compound & case & functional & remark & result \\
\hline
a-In–Ga–Zn–O with cation ratio In:Ga:Zn = 2:1:3 & O atom (bonded to 2 In and 2 Zn; 2.79 Å from the defect) at an O vacancy holding one H (charge -1; as H on metal; the missing O was bonded to 2 In, 1 Ga and 1 Zn; nearest metals In at 2.0 Å, In at 2.2 Å, Zn at 2.5 Å, Ga at 3.0 Å and Zn at 3.1 Å) & r²SCAN & such values missed their lab check; a learned potential made the glass; metals trap two of the electrons, and in HSE06 such forms are almost never as stable as charge +1; the sign means little, as η is near 1 & oxygen-17 quadrupolar coupling C_Q 1.97 MHz; quadrupolar asymmetry parameter η$_Q$ 0.97 \\
a-In–Ga–Zn–O with cation ratio In:Ga:Zn = 1:4:1 & O atom (bonded to 2 In and 1 Ga; 3.24 Å from the defect) at interstitial H (charge -1; as H on metal; nearest metals Ga at 1.7 Å, Ga at 1.8 Å, Ga at 2.6 Å, Zn at 2.7 Å and In at 3.1 Å) & r²SCAN & such values missed their lab check; a learned potential made the glass; usually not the lowest form at this charge; the sign means little, as η is near 1 & oxygen-17 quadrupolar coupling C_Q 5.51 MHz; quadrupolar asymmetry parameter η$_Q$ 1 \\
amorphous In-Zn oxide (In:Zn = 1:5) & O atom (bonded to 1 In and 3 Zn; 3.76 Å from the defect) at interstitial H (charge -1; as a hydroxyl; nearest metals Zn at 2.4 Å, Zn at 2.4 Å, Zn at 2.5 Å, Zn at 2.6 Å and Zn at 2.6 Å) & HSE06 on r2SCAN geometries & such values missed their lab check; a learned potential made the glass; it may ionize in a larger cell; metals trap two of the electrons, and in HSE06 such forms are almost never as stable as charge +1; includes a lasting rearrangement of the glass & oxygen-17 quadrupolar coupling C_Q -3.08 MHz \\
amorphous oxide of In and Ga in the atomic ratio 1:2 & O atom (of a hydroxyl; neighbours Ga at 1.92 Å (which has 4 O), Ga at 2.13 Å (5 O), In at 2.42 Å (6 O); H at 0.991 Å; 0.99 Å from the defect) at interstitial H (charge -1; as a hydroxyl; nearest metals Ga at 2.4 Å, Ga at 2.5 Å, Ga at 2.6 Å, Ga at 2.6 Å and In at 2.8 Å) & LAK on r2SCAN geometries & such values missed their lab check; a learned potential made the glass; metals trap two of the electrons, and in HSE06 such forms are almost never as stable as charge +1; includes a lasting rearrangement of the glass & oxygen-17 quadrupolar coupling C_Q 4.59 MHz; quadrupolar asymmetry parameter η$_Q$ 0.87 \\
a-In–Ga–Zn–O with cation ratio In:Ga:Zn = 1:3:6 & O atom (bonded to 2 Ga and 1 Zn; 3.72 Å from the defect) at interstitial H (charge +1; as a hydroxyl; nearest metals Zn at 2.3 Å, Zn at 2.4 Å, Zn at 2.5 Å, Ga at 2.8 Å and Zn at 2.8 Å) & r²SCAN & such values missed their lab check; a learned potential made the glass & oxygen-17 quadrupolar coupling C_Q 4.99 MHz; quadrupolar asymmetry parameter η$_Q$ 0.65 \\
amorphous oxide of In and Zn in the atomic ratio 5:1 & O atom (bonded to 3 In and 1 Zn; 2.98 Å from the defect) at an O vacancy holding two H (charge 0; as two H on metals; the missing O was bonded to 3 In; nearest metals In at 2.0 Å, In at 2.1 Å, In at 2.2 Å, In at 3.3 Å and Zn at 3.3 Å) & HSE06 on r2SCAN geometries & such values missed their lab check; a learned potential made the glass & oxygen-17 quadrupolar coupling C_Q -1.99 MHz \\
amorphous oxide of In and Zn in the atomic ratio 2:1 & O atom (bonded to 1 In and 3 Zn; to 2 In and 3 Zn without the defect; 3.71 Å from the defect) at interstitial H (charge -1; as H on metal; nearest metals In at 1.8 Å, Zn at 2.2 Å, Zn at 2.5 Å, In at 2.7 Å and In at 3.0 Å) & LAK on r2SCAN geometries & such values missed their lab check; a learned potential made the glass; usually not the lowest form at this charge; includes a lasting rearrangement of the glass & oxygen-17 quadrupolar coupling C_Q 1.59 MHz \\
a-In–Ga–Zn–O with cation ratio In:Ga:Zn = 5:1:3 & O atom (bonded to 2 In and 1 Zn; to 2 In and 2 Zn without the defect; 2.92 Å from the defect) at an O vacancy (charge 0; the missing O was bonded to 1 In, 1 Ga and 1 Zn; nearest metals Ga at 1.4 Å, Zn at 1.6 Å, In at 2.1 Å, Zn at 3.3 Å and Zn at 3.4 Å) & HSE06 on r2SCAN geometries & such values missed their lab check; a learned potential made the glass & oxygen-17 quadrupolar coupling C_Q 4.97 MHz \\
am-InGaZnO$_4$ & O atom (bonded to 1 In, 1 Ga and 1 Zn; 3.08 Å from the defect) at an O vacancy with one H 4.2 Å away (charge -1; as H on metal; the missing O was bonded to 2 In, 1 Ga and 1 Zn; the metals nearest to the vacant site are In at 1.6 Å, In at 2.0 Å, Zn at 2.2 Å, Ga at 3.3 Å and Ga at 3.4 Å) & HSE06 on r2SCAN geometries & such values missed their lab check; a learned potential made the glass; metals trap two of the electrons, and in HSE06 such forms are almost never as stable as charge +1 & oxygen-17 quadrupolar coupling C_Q 4.96 MHz \\
a-In–Ga–Zn–O with cation ratio In:Ga:Zn = 3:1:2 & O atom (bonded to 3 In and 1 Ga; 3.90 Å from the defect) at interstitial H (charge -1; as a hydroxyl; nearest metals Ga at 2.6 Å, In at 2.7 Å, In at 2.7 Å, Zn at 2.8 Å and Zn at 2.8 Å) & LAK on r2SCAN geometries & such values missed their lab check; a learned potential made the glass; metals trap two of the electrons, and in HSE06 such forms are almost never as stable as charge +1; includes a lasting rearrangement of the glass; the sign means little, as η is near 1 & oxygen-17 quadrupolar coupling C_Q 0.85 MHz \\
amorphous In-Ga oxide (In:Ga = 3:1) & O atom (bonded to 3 In; 1.97 Å from the defect) at interstitial H (charge +1; as a hydroxyl; nearest metals In at 2.4 Å, In at 2.6 Å, In at 2.6 Å, In at 2.8 Å and In at 2.9 Å) & LAK on r2SCAN geometries & such values missed their lab check; a learned potential made the glass & oxygen-17 quadrupolar coupling C_Q 4.92 MHz \\
amorphous In-Ga-Zn oxide (In:Ga:Zn = 1:3:2) & O atom (bonded to 1 In, 1 Ga and 2 Zn; 2.89 Å from the defect) at an O vacancy holding two H (charge +2; as one H on metal and a hydroxyl; the missing O was bonded to 2 Ga and 2 Zn; nearest metals Zn at 1.5 Å, Ga at 1.9 Å, Zn at 2.2 Å, Ga at 2.3 Å and Ga at 3.3 Å) & HSE06 on r2SCAN geometries & such values missed their lab check; a learned potential made the glass & oxygen-17 quadrupolar coupling C_Q -3.11 MHz \\
amorphous oxide of In and Ga in the atomic ratio 1:1 & O atom (bonded to 3 Ga; 2.73 Å from the defect) at interstitial H (charge +1; as a hydroxyl; nearest metals Ga at 2.5 Å, In at 2.6 Å, In at 2.9 Å, Ga at 3.1 Å and Ga at 3.2 Å) & r²SCAN & such values missed their lab check; a learned potential made the glass & oxygen-17 quadrupolar coupling C_Q 3.87 MHz; quadrupolar asymmetry parameter η$_Q$ 0.73 \\
amorphous oxide of Ga and Zn in the atomic ratio 2:1 & O atom (bonded to 2 Ga and 1 Zn; to 3 Ga and 1 Zn without the defect; 2.20 Å from the defect) at an O vacancy (charge 0; the missing O was bonded to 3 Ga; nearest metals Ga at 1.3 Å, Ga at 1.8 Å, Ga at 2.9 Å, Zn at 3.4 Å and Ga at 3.5 Å) & HSE06 on r2SCAN geometries & such values missed their lab check; a learned potential made the glass; includes a lasting rearrangement of the glass & oxygen-17 quadrupolar coupling C_Q 5.38 MHz \\
amorphous oxide of In and Zn in the atomic ratio 1:2 & O atom (of a hydroxyl; neighbours Zn at 2.05 Å (which has 4 O), Zn at 2.12 Å (4 O), In at 2.25 Å (6 O); H at 0.971 Å; 0.97 Å from the defect) at interstitial H (charge +1; as a hydroxyl; nearest metals Zn at 2.4 Å, Zn at 2.5 Å, In at 2.7 Å, In at 2.7 Å and Zn at 3.0 Å) & LAK on r2SCAN geometries & such values missed their lab check; a learned potential made the glass & oxygen-17 quadrupolar coupling C_Q -6.13 MHz; quadrupolar asymmetry parameter η$_Q$ 0.22 \\
amorphous oxide of In and Ga in the atomic ratio 1:5 & O atom (bonded to 3 Ga; 3.68 Å from the defect) at an O vacancy (charge +2; the missing O was bonded to 1 In and 2 Ga; nearest metals Ga at 2.2 Å, Ga at 2.4 Å, Ga at 2.8 Å, Ga at 2.8 Å and In at 2.9 Å) & LAK on r2SCAN geometries & such values missed their lab check; a learned potential made the glass & oxygen-17 quadrupolar coupling C_Q 4.83 MHz \\
am-Ga$_2$O$_3$ & O atom (bonded to 3 Ga; 3.67 Å from the defect) at interstitial H (charge -1; as H on metal; nearest metals Ga at 1.5 Å, Ga at 2.6 Å, Ga at 3.4 Å, Ga at 3.4 Å and Ga at 3.5 Å) & LAK on r2SCAN geometries & such values missed their lab check; a learned potential made the glass; usually not the lowest form at this charge & oxygen-17 quadrupolar coupling C_Q 4.95 MHz \\
amorphous oxide of Ga and Zn in the atomic ratio 5:1 & O atom (bonded to 3 Ga; 2.19 Å from the defect) at an O vacancy with one H 2.9 Å away (charge -1; as H on metal; the missing O was bonded to 3 Ga; the metals nearest to the vacant site are Ga at 1.6 Å, Ga at 1.6 Å, Ga at 2.1 Å, Ga at 3.4 Å and Ga at 3.4 Å) & LAK on r2SCAN geometries & such values missed their lab check; a learned potential made the glass; metals trap two of the electrons & oxygen-17 quadrupolar coupling C_Q 4.90 MHz \\
amorphous oxide of Ga and Zn in the atomic ratio 1:1 & O atom (bonded to 2 Ga and 1 Zn; 3.94 Å from the defect) at interstitial H (charge +1; as a hydroxyl; nearest metals Zn at 2.2 Å, Ga at 2.3 Å, Zn at 2.4 Å, Zn at 2.6 Å and Ga at 2.6 Å) & HSE06 on r2SCAN geometries & such values missed their lab check; a learned potential made the glass & oxygen-17 quadrupolar coupling C_Q 4.82 MHz \\
am-In$_2$O$_3$ & O atom (bonded to 3 In; 2.75 Å from the defect) (the higher in coupling of 2 such) at interstitial H (charge -1; as H on metal; nearest metals In at 2.1 Å, In at 2.2 Å, In at 2.4 Å, In at 2.5 Å and In at 3.2 Å) & r²SCAN & such values missed their lab check; a learned potential made the glass; usually not the lowest form at this charge; includes a lasting rearrangement of the glass & oxygen-17 quadrupolar coupling C_Q 5.72 MHz; quadrupolar asymmetry parameter η$_Q$ 0.29 \\
amorphous In-Ga-Zn oxide (In:Ga:Zn = 2:1:2) & O atom (bonded to 2 In and 2 Zn at 1.92 to 2.21 Å), defect-free, quenched sample 7 & r2SCAN with semicore states & such values missed their lab check; a learned potential made the glass & oxygen-17 quadrupolar coupling C_Q -3.04 MHz \\
amorphous oxide of In and Zn in the atomic ratio 1:3 & O atom (bonded to 1 In and 3 Zn at 1.90 to 2.44 Å), pristine structure from quench run 7 & LAK on r2SCAN geometries & such values missed their lab check; a learned potential made the glass & oxygen-17 quadrupolar coupling C_Q 3.00 MHz \\
a-In–Ga–Zn–O with cation ratio In:Ga:Zn = 3:2:1 & O atom (bonded to 4 In and 1 Zn; 3.16 Å from the defect) at an O vacancy holding one H (charge +1; as H on metal; the missing O was bonded to 2 In, 1 Ga and 1 Zn; nearest metals Ga at 1.9 Å, Zn at 2.1 Å, In at 2.3 Å, In at 2.7 Å and In at 3.2 Å) & r²SCAN & such values missed their lab check; a learned potential made the glass & oxygen-17 quadrupolar coupling C_Q -1.96 MHz; quadrupolar asymmetry parameter η$_Q$ 0.25 \\
amorphous In-Ga-Zn oxide (In:Ga:Zn = 2:3:1) & O atom (bonded to 3 Ga at 1.85 to 1.94 Å), defect-free, quenched sample 5 & r2SCAN with semicore states & such values missed their lab check; a learned potential made the glass & oxygen-17 quadrupolar coupling C_Q 6.57 MHz \\
amorphous oxide of In and Ga in the atomic ratio 2:1 & O atom (bonded to 1 In and 2 Ga; 3.01 Å from the defect) at interstitial H (charge +1; as a hydroxyl; nearest metals Ga at 2.4 Å, In at 2.6 Å, Ga at 2.9 Å, In at 2.9 Å and In at 3.1 Å) & r²SCAN & such values missed their lab check; a learned potential made the glass & oxygen-17 quadrupolar coupling C_Q 2.51 MHz; quadrupolar asymmetry parameter η$_Q$ 0.45 \\
amorphous In-Ga-Zn oxide (In:Ga:Zn = 3:1:1) & O atom (bonded to 3 In and 1 Zn; 2.97 Å from the defect) at an O vacancy with one H 4.0 Å away (charge -1; as H on metal; the missing O was bonded to 2 In and 2 Zn; the metals nearest to the vacant site are Ga at 1.6 Å, In at 1.6 Å, Zn at 2.1 Å, Ga at 3.2 Å and Zn at 3.4 Å) & r²SCAN & such values missed their lab check; a learned potential made the glass; it may ionize in a larger cell; metals trap two of the electrons, and in HSE06 such forms are almost never as stable as charge +1 & oxygen-17 quadrupolar coupling C_Q 2.84 MHz; quadrupolar asymmetry parameter η$_Q$ 0.14 \\
amorphous Ga-Zn oxide (Ga:Zn = 1:2) & O atom (bonded to 4 Zn; 3.19 Å from the defect) at an O vacancy (charge 0; the missing O was bonded to 1 Ga and 2 Zn; nearest metals Zn at 1.3 Å, Ga at 1.6 Å, Zn at 2.2 Å, Zn at 3.4 Å and Ga at 3.4 Å) & LAK on r2SCAN geometries & such values missed their lab check; a learned potential made the glass & oxygen-17 quadrupolar coupling C_Q 1.81 MHz \\
amorphous In-Ga-Zn oxide (In:Ga:Zn = 1:1:2) & O atom (bonded to 1 In and 3 Zn; 3.30 Å from the defect) at an O vacancy holding two H (charge +2; as one H on metal and a hydroxyl; the missing O was bonded to 2 In and 2 Zn; nearest metals Zn at 1.9 Å, In at 2.2 Å, In at 2.5 Å, Zn at 2.6 Å and Ga at 3.3 Å) & r²SCAN & such values missed their lab check; a learned potential made the glass & oxygen-17 quadrupolar coupling C_Q 3.02 MHz; quadrupolar asymmetry parameter η$_Q$ 0.33 \\
amorphous In-Ga-Zn oxide (In:Ga:Zn = 4:1:1) & O atom (neighbours In at 2.04 Å (which has 4 O), In at 2.07 Å (5 O), In at 2.15 Å (5 O); 2.82 Å from the defect) at interstitial H (charge -1; as H on metal; nearest metals Zn at 1.7 Å, In at 1.8 Å, Ga at 2.8 Å, In at 3.3 Å and In at 3.4 Å) & LAK on r2SCAN geometries & such values missed their lab check; a learned potential made the glass; usually not the lowest form at this charge & oxygen-17 quadrupolar coupling C_Q 4.69 MHz; quadrupolar asymmetry parameter η$_Q$ 0.46 \\
amorphous In-Ga-Zn oxide (In:Ga:Zn = 1:2:1) & O atom (bonded to 2 In and 1 Ga; 3.08 Å from the defect) at an O vacancy (charge +2; the missing O was bonded to 2 In and 1 Ga; nearest metals Ga at 2.4 Å, In at 2.4 Å, In at 2.4 Å, Zn at 3.0 Å and In at 3.6 Å) & LAK on r2SCAN geometries & such values missed their lab check; a learned potential made the glass & oxygen-17 quadrupolar coupling C_Q 6.30 MHz \\